{"formula": "SrAg2SiSe2S2", "sg": "C2", "xc": "DFT (r2SCAN)", "Ag 4d electron count per atom (filled states)": 9.8, "mean energy of the filled silver 4d states measured from the valence band edge [eV]": -4.44, "Si 3p electron count per atom (filled states)": 2.2, "Se 4p electron count per atom (filled states)": 4.8, "mean energy of the filled selenium 4p states measured from the valence band edge [eV]": -3.71, "S 3p electron count per atom (filled states)": 4.9}
{"formula": "BaPb2Cl6", "sg": "P-31m", "xc": "r²SCAN+rVV10 shifted to the HSE06 gap", "refractive index extrapolated to infinite wavelength": 1.86, "optical permittivity ε_opt": 3.45, "refractive index at a wavelength of 589 nm": 1.91, "Δn (long-wavelength limit)": 0.036, "birefringence (λ = 589 nm)": 0.039, "Abbe number Vd": 25}